Calculations on gaseous HfMeF3⁻ (doublet, anion of: trifluoro(methyl)hafnium) with ωB97X-D3(BJ) yield a largest F-Hf-F angle of 163 degrees.